First-principles data

Ti2AlC (0001)/Cu2ZnSiTe4 (103)
functional: r2SCAN+rVV10
shortest interatomic distance across the interface: 2.60 Å
interface dipole (ID): -0.04 eV